hexagonal La2O3, C_O center, charge 0, spin 1, on the O site with 6 La at a mean 2.73 Å, about C2h symmetry, nucleus: La with 6 O at 2.34 to 2.76 Å and 1 C at 2.79 Å, 2.79 Å from the atom with the most spin, mean of 4 alike
functional: PBEsol on HSE06 geometries
remark: the isotropic part lacks core polarization
isotropic ¹³⁹La hyperfine coupling a: 37.8 MHz
axial ¹³⁹La hyperfine coupling b (A∥ = a + 2b): 14.2 MHz